Compound & Theory & Remark & Cl-H distance in the transition state (breaking bond) [Å] & H-O distance in the transition state (forming bond) [Å] & Magnitude of the transition state's imaginary frequency (rigid slab) [cm-1] & Net Bader charge on the adsorbate in the transition state [e] & Zero-point correction to the forward barrier [eV] \\
\hline
reaction of adsorbed HCl with adsorbed O to give adsorbed OH and adsorbed Cl on the Si-terminated (112) surface of tetragonal MoSi2 & rev-vdW-DF2 & the surface itself rearranges & 1.46 & 1.37 & 200 & -1.61 & -0.03 \\